Computed values

* Ta3As2 (P4/m, #83), lattice parameters set to V3As2 values: r2SCAN nearest-neighbor distance averaged over all atoms 2.504 Å, mean radius of the first coordination shell around the tantalum site 2.659 Å
* Al4B3P7 (Imm2, #44), lattice parameters set to Al4B3As7 values: r2SCAN nearest-neighbor distance averaged over all atoms 2.204 Å, mean radius of the first coordination shell around the phosphorus site 2.241 Å
* Ni2Fe (P2/m, #10), +3.6% shear, axes [010] and [001]: PBEsol nearest-neighbor distance averaged over all atoms 2.427 Å, shortest Ni nearest-neighbour distance 2.420 Å, longest Ni bond length in the first coordination shell 2.525 Å
* Zn5CdGeO8 (Immm, #71), lattice parameters set to Zn5CdSnO8 values: HSE06 nearest-neighbor distance averaged over all atoms 2.056 Å, average distance from the Ge site to its 6 nearest neighbors 1.920 Å
* CoNi2 (C2/m, #12), [010] axis strained by -3%, remaining dimensions unchanged: PBEsol nearest-neighbor distance averaged over all atoms 2.395 Å, shortest Ni nearest-neighbour distance 2.392 Å, longest Ni bond length in the first coordination shell 2.474 Å
* ferroelectric LiTaO3, +2.25% shear, axes [0001] and [11-20]: HSE06 nearest-neighbor distance averaged over all atoms 1.932 Å, shortest O nearest-neighbour distance 1.901 Å, longest O bond length in the first coordination shell 2.300 Å
* GdCdAsO (P4/nmm, #129), (001) biaxial strain, ε∥ = -2.4%, ε⊥ = 0: PBEsol nearest-neighbor distance averaged over all atoms 2.500 Å, shortest Gd nearest-neighbour distance 2.275 Å, longest Gd bond length in the first coordination shell 2.275 Å
* Sr2Au4AgSn3 (P-4m2, #115), (001) biaxial strain, ε∥ = +2%, ε⊥ = 0: r2SCAN nearest-neighbor distance averaged over all atoms 2.917 Å, shortest Ag nearest-neighbour distance 2.785 Å, longest Ag bond length in the first coordination shell 2.785 Å
* Ti5Ni6Al (Immm, #71), lattice parameters set to Ti5Ru6Al values: r2SCAN nearest-neighbor distance averaged over all atoms 2.544 Å, mean radius of the first coordination shell around the nickel site 2.772 Å
* GeBi2Te4 (R-3m, #166), (10-10) biaxial strain, ε∥ = +2%, ε⊥ = 0: r2SCAN+rVV10 nearest-neighbor distance averaged over all atoms 3.032 Å, shortest Ge nearest-neighbour distance 3.007 Å, longest Ge bond length in the first coordination shell 3.027 Å
* La3Cu2Sn4 (C2/m, #12), lattice parameters set to La3Au2Sn4 values: r2SCAN nearest-neighbor distance averaged over all atoms 2.838 Å, average distance from the Cu site to its 3 nearest neighbors 2.590 Å
* GeSb2Te4, two-dimensional crystal, uniaxial strain εxx = +1%, x ∥ shortest lattice vector: PBEsol nearest-neighbor distance averaged over all atoms 2.943 Å, thickness between the outermost atoms 10.88 Å, shortest Ge nearest-neighbour distance 2.789 Å, longest Ge bond length in the first coordination shell 2.802 Å, in-plane strain perpendicular to the loading direction -0.233 %
* ZrSe3, two-dimensional crystal, isotropic in-plane strain of +4.8%: r2SCAN nearest-neighbor distance averaged over all atoms 2.552 Å, thickness between the outermost atoms 6.010 Å, shortest Zr nearest-neighbour distance 2.762 Å, longest Zr bond length in the first coordination shell 3.016 Å
* M'-LuTaO4 (P2/c), +1.5% biaxial strain in the (010) plane, other dimensions held: r2SCAN nearest-neighbor distance averaged over all atoms 1.985 Å, shortest O nearest-neighbour distance 1.882 Å, longest O bond length in the first coordination shell 1.995 Å
* CdSbSe2Cl (C2/m, #12), lattice parameters set to CdSbS2Cl values: HSE06 nearest-neighbor distance averaged over all atoms 2.655 Å, mean radius of the first coordination shell around the selenium site 2.760 Å
* Sn3Zn2SeTe4 (R3m, #160), lattice parameters set to Pb3Zn2SeTe4 values: PBEsol nearest-neighbor distance averaged over all atoms 2.905 Å, average distance from the Sn site to its 6 nearest neighbors 3.107 Å
* HfVS4 (C2/m, #12), lattice parameters set to HfSnS4 values: r2SCAN+D3(BJ) nearest-neighbor distance averaged over all atoms 2.467 Å, average distance from the V site to its 6 nearest neighbors 2.451 Å
* Rb3KZn2Pb2 (Pm, #6), (001) biaxial strain, ε∥ = -2.25%, ε⊥ = 0: r2SCAN nearest-neighbor distance averaged over all atoms 3.202 Å, shortest Zn nearest-neighbour distance 2.643 Å, longest Zn bond length in the first coordination shell 2.644 Å
* CaZrSeO6 (P312, #149), lattice parameters set to CaZrTeO6 values: r2SCAN nearest-neighbor distance averaged over all atoms 1.937 Å, average distance from the Se site to its 6 nearest neighbors 1.831 Å
* MnSiN2 (R-3m, #166), lattice parameters set to MnCN2 values: r2SCAN nearest-neighbor distance averaged over all atoms 1.730 Å, average distance from the Si site to its 2 nearest neighbors 1.619 Å
* Li3LaAs2 (P-3m1, #164): r2SCAN (remark: doubtful) nearest-neighbor distance averaged over all atoms 2.707 Å
* CdSiN2 (R-3m, #166), lattice parameters set to CdCN2 values: r2SCAN nearest-neighbor distance averaged over all atoms 1.726 Å, average distance from the Si site to its 2 nearest neighbors 1.557 Å
* Ba6Pt5O15 (R32, #155), lattice parameters set to Ba6Ni5O15 values: r2SCAN nearest-neighbor distance averaged over all atoms 2.101 Å, average distance from the Pt site to its 6 nearest neighbors 2.059 Å
* V5Se4 (I4/m), +2.25% biaxial strain in the (001) plane, other dimensions held: r2SCAN nearest-neighbor distance averaged over all atoms 2.535 Å, shortest V nearest-neighbour distance 2.517 Å, longest V bond length in the first coordination shell 2.692 Å